First-principles data

- strontium lead telluride SrPb5Te6 [C2/m], at 4.5 GPa: r2SCAN+rVV10 computed electronic band gap 1.21 eV
- ZrVSn intermetallic [I4/mmm]: vdW-DF3-opt2 N(E) within ~0.4 eV of EF 0.774 states/eV per atom